Calculated properties

Calculations on a single oxygen vacancy co-decorated with H and F near the amorphous HfO2/amorphous In3GaZn2O8 heterointerface (0.1 Å into the amorphous HfO2 from interface 1) with HSE06 (remark: one site in one model) yield a total spin magnetic moment (q = +2) of 0.00 Bohr magnetons.

With HSE06+D3(BJ), we obtain for an O vacancy near the interface between amorphous HfO2 and monolayer MoS2, HfO2 on top (4.2 Å into the amorphous HfO2 from interface 1, at a site bonded to 3 Hf) (remark: one site in one model) a total spin magnetic moment (q = +2) of 0.00 Bohr magnetons and a d_min(Hf–Hf) across the vacancy, q = +2 of 3.59 angstrom.

With HSE06, we obtain for oxygen vacancy near the a-SiO2/a-InGaZnO4 interface (model 2) (5.7 Å into the amorphous SiO2 from interface 2, at a site bonded to 2 Si) (remark: one site in one model) a total spin magnetic moment (q = +1) of 1 Bohr magnetons, a d_min(Si–Si) across the vacancy, q = +1 of 4.18 angstrom and a highest Hirshfeld atomic spin density, on Si, q = +1 of 0.70 Bohr magnetons.

With HSE06, we obtain for a •Si≡C3 center with F added close to the interface of SiO2 with (11-20)-oriented 4H-SiC (0.8 Å into the 4H-SiC from interface 1) (remark: one site in one model) a total spin magnetic moment (q = 0) of 0.00 Bohr magnetons, a closest-neighbor bond length of the F atom, to Si, charge state 0 of 1.587 angstrom and an IAO charge on the fluorine atom (q = 0) of -0.52 e.

With HSE06, we obtain for a Si DB backed by three O atoms near the Si0.5Ge0.5(001)/SiO2 interface, Si0.5Ge0.5 strained to Si (3.2 Å into the amorphous SiO2 from interface 2) (remark: one site in one model) a total spin magnetic moment (q = +1) of 0.00 Bohr magnetons, a closest-neighbor bond length of the Si atom, to O, charge state +1 of 1.548 angstrom and an IAO charge on the silicon atom (q = +1) of 1.93 e.

With HSE06, we obtain for near-interfacial V_O in an amorphous HfO2/In2O3 bilayer, both layers amorphous (0.5 Å into the amorphous In2O3 from interface 2, at a site bonded to 1 Hf + 2 In) (remark: one site in one model) a total spin magnetic moment (q = 0) of 0.00 Bohr magnetons and a d_min(In–In) across the vacancy, q = 0 of 3.04 angstrom.

Calculations on an O vacancy near the amorphous-Al2O3/bixbyite-In2O3(001) interface (5.2 Å into the amorphous Al2O3 from interface 1, at a site bonded to 3 Al) with HSE06 (remark: one site in one model) yield a total spin magnetic moment (q = 0) of 0.00 Bohr magnetons and a d_min(Al–Al) across the vacancy, q = 0 of 2.73 angstrom.

Calculations on V_O + 2 H near the a-Al2O3/a-InGaZnO4 interface (6.6 Å into the amorphous InGaZnO4 from interface 2) with HSE06 (remark: one site in one model) yield a total spin magnetic moment (q = +2) of 0.00 Bohr magnetons.

With HSE06, we obtain for Si substitutional at the S site of freestanding single-layer 1T-HfS2 (remark: a carrier spreads over the cell; such sites, shapes and spins missed their lab check) a N_↑ − N_↓ (q = +1) of 1 Bohr magnetons, a dNN(Si–S), q = +1 of 2.34 angstrom, a vertical height of Si above the outermost atomic layer of the monolayer, charge state +1 of 0.73 angstrom and a Si Bader charge, charge state +1 of 0.47 e.

Calculations on an adatom of O on free-standing monolayer MoS2 (2H) under 4% biaxial tension with HSE06 (remark: such sites, shapes and spins missed their lab check) yield a N_↑ − N_↓ (q = 0) of 0.0 Bohr magnetons, a dNN(O–S), q = 0 of 1.46 angstrom, a vertical height of O above the outermost atomic layer of the monolayer, charge state 0 of 1.36 angstrom and an O Bader charge, charge state 0 of -1.25 e.

Calculations on In on Al's site near the interface of amorphous Al2O3 on amorphous InGaZn4O7 (5.3 Å into the amorphous Al2O3 from interface 1, at a site bonded to 4 O) with HSE06 (remark: one site in one model) yield a total spin magnetic moment (q = 0) of 0.00 Bohr magnetons, a closest-neighbor bond length of the In atom, to O, charge state 0 of 2.013 angstrom and an IAO charge on the indium atom (q = 0) of 1.32 e.

With r2SCAN+rVV10, we obtain for one CH4 molecule on free-standing nanoporous graphene (one C6 ring removed, 6 pore-edge C atoms replaced by N) (in its physisorption well) (remark: the molecule can also react with the sheet) a net spin magnetisation of 0.00 Bohr magnetons.